DFT results

Crystal & Symmetry & Case & Theory & Remark & Result \\
\hline
SiBrI$_3$* → SiBrI$_2$* + I* on the Si-terminated TaSi$_2$(10$\bar{1}$2) surface & - & - & RPBE//rev-vdW-DF2 & - & energy of the transition state relative to the gas-phase reactant 0.56 eV \\
one Ru atom on unsupported monolayer h-BN with a hole formed by removing one N and its three neighbours, its 6 rim atoms each bonded to one H & - & - & rev-vdW-DF2 on r²SCAN+rVV10 geometries & the same calculation in r2SCAN+rVV10 missed its lab check & energy relative to the free atom (at the transition state for passing through) -0.66 eV; energy relative to an adatom on the pristine sheet (at the transition state for passing through) 0.49 eV \\
bare Cu(100) surface & - & reaction SiMe3(NMe2) → SiMe3* + NMe2* (SiMe3(NMe2) = (dimethylamino)trimethylsilane), cell footprint 1.01 nm² & rev-vdW-DF2//r²SCAN+rVV10 & r2SCAN+rVV10 missed its lab check on barriers; a lower path may exist & activation barrier (from the adsorbed state) 1.74 eV; transition-state energy (relative to the separated reactants) 0.98 eV \\
adlayer of CH$_3$C on the Al-terminated (110) surface of Al$_3$Ta & - & 1.4 nm² of surface per periodic cell & r²SCAN+rVV10//rev-vdW-DF2 & not checked against measurements; lies above a mixture of thinner and denser layers in rev-vdW-DF2; may be too high, as it was run without spin & mean formation energy per adsorbate (5.0 per nm², against CH4(g) and H2(g)) 2.49 eV \\
adsorbed SiI$_2$ on the Si-terminated (011) facet of PtSi (axes chosen so that b < a < c) & - & - & rev-vdW-DF2 & - & shortest bond from adsorbate Si to surface Si 2.45 Å; shortest bond from adsorbate Si to surface Pt 2.48 Å; longest I-Si bond length within the adsorbate 2.54 Å \\
outward diffusion of N at the Ni/Si-terminated NiSi(111) surface & - & axes b < a < c, the most weakly bound atom of an adsorbed layer of 10.4 N atoms/nm² (8 per cell), with the others left on the surface, from its most stable site 2.15 to 4.3 Å deep to that up to 2.15 Å deep & rev-vdW-DF2 + harmonic transition-state theory & not checked against measurements; a whole plane shifted sideways, so it may depend on the slab's size & log10 of the rate constant in s⁻¹ (200 °C) 4.2; log10 of the rate constant in s⁻¹ (300 °C) 5.7; log10 of the rate constant in s⁻¹ (400 °C) 6.8 \\
Ru(0001) bearing 6.0 terrace Cl per nm² & - & etch step *RuO + *Cl → RuOCl(g) (the Ru is an adatom, and takes Cl from the terrace), simulation cell with a 1.01 nm² cross-section parallel to the surface & r²SCAN+rVV10 & not checked against measurements; other bonds change too & activation barrier (from the start of the path) 0.01 eV \\
amorphous InGaZnO_x (In/Ga/Zn molar ratio 1/2/1) & - & Ga atom (neighbours O at 1.81, 1.84 and 1.85 Å; H at 1.74 Å; nearest metal In at 3.04 Å; 1.74 Å from the defect) at an O vacancy holding one H (charge +1; as H on metal; the missing O was bonded to 1 In and 2 Ga; nearest metals Ga at 1.9 Å, In at 2.0 Å, Ga at 2.9 Å, In at 3.1 Å and Zn at 3.3 Å) & r²SCAN ΔSCF & not checked against measurements; a learned potential made the glass; includes a lasting rearrangement of the glass; without the cell's charged background, about 0.2 eV higher per unit of positive charge & core-level Ga 2p binding-energy shift (relative to its element's mean in the defect-free film) 0.15 eV \\
amorphous In-Ga-Zn oxide (In:Ga:Zn = 3:2:1) & - & O atom (neighbours Ga at 1.84 Å (which has 4 O), Zn at 2.14 Å (6 O), In at 2.27 Å (5 O), In at 2.31 Å (6 O); 3.29 Å from the defect) at an O vacancy (charge +2; the missing O was bonded to 2 In, 1 Ga and 1 Zn; nearest metals Zn at 2.5 Å, In at 2.8 Å, Ga at 2.8 Å, In at 3.3 Å and In at 3.5 Å) & LAK ΔSCF on r²SCAN geometries & not checked against measurements; a learned potential made the glass; includes a lasting rearrangement of the glass; without the cell's charged background, about 0.2 eV higher per unit of positive charge & core-level O 1s binding-energy shift (relative to its element's mean in the defect-free film) 0.21 eV \\
pristine Mo(110) & - & Al atom (bonded to 4 Mo of the surface) of the adsorbed product of the step AlMe* → Al* + Me* (earlier: AlMe3 monomer dissociates at its bond to Me, then the fragment gives Me to the face), adsorbed at an areal density of 0.89/nm² & RPBE ΔSCF on r²SCAN+rVV10 geometries & its lab check passed, but had no case like this; its calibration, in a metal, may not carry over; the product may have lower forms & core-level Al 2p3/2 binding energy (from the Fermi level, calibrated to one measured line) 71.84 eV \\
α-cristobalite SiO$_2$(101) (4.9 single silanols nm⁻²) following replacement of 1.2 OH nm⁻² by F & - & simulation cell with a 1.63 nm² cross-section parallel to the surface & HSE06//r²SCAN+rVV10 & - & highest occupied level of the slab (relative to vacuum) -9.27 eV; lowest unoccupied level of the slab (relative to vacuum) -1.46 eV \\
gas-phase reaction Al(dmap)(CH3)2 → Al(CH3NCH2CH(CH3)O)(CH3)2 + CH3 & - & dmap: 1-dimethylamino-2-propoxide & PBE0-D3(BJ) & not checked against measurements & reaction enthalpy at 298 K 311.1 kJ/mol; reaction entropy at 298 K and 1 bar 192 J/(mol K) \\
an As dangling bond (backed by one Al, one Ga and one In) near the interface of Al2O3 on As-terminated In0.5Ga0.5As(001) & - & 1.1 Å into the In0.5Ga0.5As from interface 1, the upper As-terminated (001) face of In0.5Ga0.5As against Al2O3 & TASK & one site in one model; the same calculation in HSE06 failed its lab check on Si and SiC & effective correlation energy U (charge 0) -0.02 eV \\
Co(cyclo[C(CHCH3)CHCHCHCH])(EtCp) adsorbed on Si-terminated CoSi2(111) & - & - & r²SCAN+rVV10//rev-vdW-DF2 & the same calculation in rev-vdW-DF2 missed its lab check & formation energy (against Co(s), CH4(g) and H2(g)) 14.72 eV \\
reaction Rh(Me-amd)* → Rh(CH3NC(CH3)NCH2)* + H* on Rh(111) & - & Me-amd: N,N'-dimethylacetamidinate & harmonic transition-state theory on rev-vdW-DF2 & this method missed its lab check on barriers & log10 of the forward rate constant in s⁻¹ (200 °C) 8.6; log10 of the forward rate constant in s⁻¹ (300 °C) 9.3; log10 of the forward rate constant in s⁻¹ (400 °C) 9.8; log10 of the backward rate constant in s⁻¹ (300 °C, per site at unit coverages) 5.6 \\
InGaZnO4 & P2/m & N on O's site, with its cations ordered, on the O site with 2 Ga + 2 Zn neighbours at a mean 1.99 Å, net spin 2 μB at charge +1 and 1 μB at charge 0, in a metastable form at charge 0 & DFT (r2SCAN) & one charge is never the lowest (negative U); from an extrapolated curve; such barriers missed their lab check, and real ones can be far lower & Marcus capture barrier (electron capture at charge +1) 0.51 eV; classical capture barrier from the configuration-coordinate curves (hole capture at charge 0) 0.07 eV; Marcus capture barrier (hole capture at charge 0) 0.07 eV \\
CoBr(CO)$_2$⁻ + CO⁺ ion-pair channel of gas-phase CoBr(CO)$_3$ under electron impact & - & - & r²SCAN-D4//ωB97X-D3(BJ) & not checked against measurements; a ground state's spin is unsure & thermochemical threshold energy at 0 K 12.84 eV \\
gaseous CuClBr⁻ & - & singlet, anion of: bromochlorocopper & ωB97X-D3(BJ) & - & harmonic wavenumber (mode 1 of 4 in ascending order) 95 cm-1; harmonic wavenumber (mode 2 of 4 in ascending order) 96 cm-1; harmonic wavenumber (mode 3 of 4 in ascending order) 220 cm-1; harmonic wavenumber (mode 4 of 4 in ascending order) 367 cm-1 \\
adatom of lutetium on the Lu-terminated (010) facet of LuSi in the CrB structure & - & most stable bulk-truncated termination & RPBE & not checked against measurements; uses lower magnetic states in which it wasn't relaxed; this ideal face wouldn't be stable in equilibrium & effective formation energy (against the bulk, stoichiometric crystal at 300 °C) 2.18 eV \\
bare Cu(111) versus amorphous Al2O3 with 7.2 OH per nm² & - & initial uptake of tetraisopropoxohafnium with no inhibitor, precursor at 10 Pa & transition-state theory on optB88-vdW//r²SCAN+rVV10 (no better than guessing on published processes) & r2SCAN+rVV10 missed its lab check on sticking probabilities; first steps on ideal surfaces, not a film's selectivity; one patch of a glass that a learned potential made; the limits are for a further step that takes 1 s or no time; the slab has a lower form; this approach missed its lab check on selectivity; uptake on Al2O3 may be too high; uptake on Cu(111) may be too high & lower limit of log10 of the uptake rate on Cu(111) over that on Al2O3 (250 °C) -1.0; lower limit of log10 of the uptake rate on Cu(111) over that on Al2O3 (350 °C) -2.1; upper limit of log10 of the uptake rate on Cu(111) over that on Al2O3 (250 °C) 0.0; upper limit of log10 of the uptake rate on Cu(111) over that on Al2O3 (350 °C) -0.1 \\
monoclinic (P21/c) ZrO2 with Al on 12.5% of the cation sites and F on 6.25% of the anion sites & - & stress-free, one quasi-random Zr28Al4O60F4 cell & r²SCAN+rVV10 & not checked against measurements; the polar phase is strongly distorted; a more distorted form of the stress-free polar phase is lower & energy relative to the polar Pca21 phase -44.6 meV per formula unit \\
fcc Ir Σ5 (310)[001] symmetric tilt grain boundary with C segregant & - & solute coverage 1.07 atoms/nm² & RPBE & the same calculation in r2SCAN missed its lab check & segregation energy from its most stable site in bulk Ir (negative if bound) (most stable site) -1.70 eV \\
180° DW on (21$\bar{3}$0) in wurtzite-type CdSe & - & IDB*, kink density 1 per 2.5 cells, wall displacement via kink migration, ε$_{xx}$ = ε$_{yy}$ = +3% with z along the polar axis & r²SCAN+rVV10 & not checked against measurements & wall energy 91.2 mJ/m²; barrier for the whole wall to move one step 45.3 mJ/m²; field that removes the barrier for the whole wall to move at 0 K 14 MV/cm; change in polarization across the wall 88.8 μC/cm² \\
Br–Tc pair (neutral atoms, isolated) & - & putative electronic ground state & scalar-relativistic r²SCAN & - & highest occupied orbital energy (2.2 Å apart) -4.07 eV \\
CHOH(ads) → COH(ads) + H(ads) on Al-terminated θ-phase CuAl$_2$(001) & - & - & harmonic transition-state theory on r²SCAN+rVV10//rev-vdW-DF2 & the same calculation in rev-vdW-DF2 missed its lab check on barriers & log10 of the forward rate constant in s⁻¹ (200 °C) -6.0; log10 of the forward rate constant in s⁻¹ (300 °C) -2.5; log10 of the forward rate constant in s⁻¹ (400 °C) -0.1; log10 of the backward rate constant in s⁻¹ (300 °C, per site at unit coverages) 6.9 \\
W(110) with a (2×1) array of threefold-coordinated O adatoms at a coverage of 0.5 ML & - & reaction H2 → H* + H* (with one H going to the surface's O), cell footprint 1.13 nm² & rev-vdW-DF2//r²SCAN+rVV10 & r2SCAN+rVV10 missed its lab check on barriers; a lower path may exist & activation barrier (from the adsorbed state) 0.98 eV; transition-state energy (relative to the separated reactants) 0.93 eV \\
Si & - & substitutional Y, +1 charge state, Y displaced from the lattice site on relaxation, without phonon–carrier scattering & r²SCAN + T-matrix and Boltzmann transport & this method missed its lab check on dopants that give free carriers; rough, as its electronic state depends on the k-points; sensitive to a small gap between the defect's levels & threshold defect concentration (lowering the lattice thermal conductivity at 300 K by 10%) 1.6e+18 cm⁻³; threshold defect concentration (lowering the lattice thermal conductivity at 300 K by 50%) 3.4e+19 cm⁻³ \\
NiSi$_2$ & Fm$\bar{3}$m & hydrogen atoms inserted at random interstitial positions, concentration of 5.8 per 100 host sites & DFT-PBEsol & - & shortest distance from H to the nearest H 3.60 Å; shortest distance from H to the nearest Ni 2.60 Å; shortest distance from H to the nearest Si 1.57 Å; shortest distance from Ni to the nearest Ni 3.65 Å; shortest distance from Ni to the nearest Si 2.23 Å; shortest distance from Si to the nearest Si 2.47 Å \\
acetylacetonate (acac) adlayer on Al/Co-terminated CoAl(110) & - & 0.91 nm² cell, acac: acetylacetonate & rev-vdW-DF2 & a forced packing, past saturation & work function (4.4 per nm²) 3.38 eV; mean Bader charge per adsorbate (4.4 per nm²) -1.14 e \\
Ti–Pd pair (neutral atoms, isolated) & - & lowest electronic state found, relative to the separated-atom limit & scalar-relativistic LDA & not checked against measurements & interaction energy (0.25 Å apart) 10361.3 eV; interaction energy (0.3 Å apart) 6818.2 eV; interaction energy (0.35 Å apart) 4567.8 eV; interaction energy (0.4 Å apart) 3190.2 eV; interaction energy (0.45 Å apart) 2295.8 eV; interaction energy (0.5 Å apart) 1693.0 eV \\
reaction Ti(cyclo[CCHCHCHCHCH])(C6H6)* → Ti(C6H6)* + cyclo[CCHCHCHCHCH]* on Si-terminated C49-TiSi2(021) (axes a < c < b) & - & - & harmonic transition-state theory on r²SCAN+rVV10//rev-vdW-DF2 & the same calculation in rev-vdW-DF2 missed its lab check on barriers & log10 of the forward rate constant in s⁻¹ (200 °C) 8.0; log10 of the forward rate constant in s⁻¹ (300 °C) 9.0; log10 of the forward rate constant in s⁻¹ (400 °C) 9.7; log10 of the backward rate constant in s⁻¹ (300 °C, per site at unit coverages) -1.7 \\
polar orthorhombic (Pca21) HfO2 with Nb on 3.12% of the cation sites and N on 1.56% of the anion sites & - & stress-free, one quasi-random Hf31NbO63N cell & r²SCAN+rVV10 & - & effective coordination number of N 3.4; mean bond length of N 2.081 Å \\